First-principles data

low-density amorphous InGaZnO4 (5.53 g/cm³), In atom (bonded to 5 O; 3.72 Å from the defect) at interstitial H (charge -1; as H on metal; nearest metals In at 1.9 Å, In at 2.0 Å, In at 3.6 Å, In at 3.7 Å and In at 3.7 Å)
functional: DFT (r2SCAN)
remark: not checked against measurements; a learned potential made the glass; usually not the lowest form at this charge; without the cell's charged background, about 0.2 eV higher per unit of positive charge; with the core hole its sign may differ
initial-state In 1s core-level shift (CLS) from the mean In binding energy in the defect-free film: 0.19 eV
change in the atom's initial-state In 1s binding energy on introducing the defect: -0.20 eV